DFT results

Within HSE06, UAu2Ge2 in I4/mmm (remark: not the ground state; doubtful: it includes the strain energy of another functional's geometry) is found to have a formation energy of -0.42 eV atom⁻¹.